First-principles data

1. Ni2Ga3 (P-3m1), (0001) surface, 14.8 Å film: DFT (PBE) γ<sub>surf</sub> 1.36 J/m2
2. orthorhombic TiCaO<sub>3</sub> (Pnma), (001) facet, d<sub>slab</sub> = 10.7 Å: DFT (PBE) (remark: doubtful: it includes the strain energy of another functional's geometry) γ<sub>surf</sub> 0.83 J/m2
3. CeFeCoGe2 (I-4m2), (100) surface, 8.0 Å film: MACE-MPA-0 (machine-learned potential) γ<sub>surf</sub> 1.50 J/m2
4. orthorhombic AlGa<sub>2</sub>NAs<sub>2</sub> (Imm2), (100) facet, d<sub>slab</sub> = 7.4 Å: DFT (PBE) (remark: doubtful: it includes the strain energy of another functional's geometry) γ<sub>surf</sub> 0.52 J/m2